Computed values

Task: estimate the PBEsol result for the cubic sodium bismuthide (110) surface (8.1 Å thick film).
Answer: work function 3.6 eV

Task: estimate the LDA result for WMoSe2Te2 (space group P3m1).
Answer: calculated widest gap near the Fermi level 0.677 eV and calculated gap between filled and empty levels 0.677 eV

Task: estimate the PET-MAD-S 1.6 (machine-learned potential) result for In3PSb2 (space group P3m1).
Answer: lowest optical phonon at the zone centre (negative if imaginary) 33.21 cm⁻¹

Q: What does PBE+D3(BJ) give for the niobium tungsten molybdenum selenide NbW2MoSe8 (space group Pmm2)?
A: The density of states within about 0.4 eV of the Fermi level is 0.264 states/eV per atom.

Task: estimate the RPBE result for the hafnium titanium tin oxide HfTi2SnO8 (space group Imm2).
Answer: mean electron mass 0.71 electron masses

Q: What does PBEsol give for Sn2SiGeO8 (space group Immm)?
A: The mean electron mass is 0.23 electron masses.

Task: estimate the LDA result for the (001) surface of AuZr2 (space group I4/mmm) (5.7 Å film).
Answer: work function 4.1 eV

Q: What does HSE06@PBE give for the θ-aluminum oxide (100) surface (5.7 Å thick film)?
A: The calculated band gap is 6.0 eV.
Measurements on bulk Al2O3 (θ, C2/m) find a band gap of 7.4 eV.

Task: estimate the vdW-DF2 result for the (110) surface of PtPdAuIn (space group Pmm2) (9.5 Å film).
Answer: density of states within about 0.2 eV of the Fermi level 0.371 states/eV per atom

Task: estimate the AM05 result for a C dopant on a N site (C_{N}) (next to 6 In) in ordered Sc0.5In0.5N (space group R-3m) (C doping level: 6.25%) (remark: doubtful).
Answer: net spin moment of the cell 0.001 μB and largest spin moment on one atom 0.001 μB

Q: What does SevenNet-0 (machine-learned potential) give for the (010) surface of scotlandite (lead(II) sulfite) (5.4 Å thick film)?
A: The surface energy is 0.2 J/m².

Q: What does PBE give for yttrium nickel borocarbide (space group I4/mmm) (remark: doubtful: the average over energy may be far from the value at the Fermi level itself, and can even change the other way)?
A: The density of states within about 0.4 eV of the Fermi level is 0.407 states/eV per atom.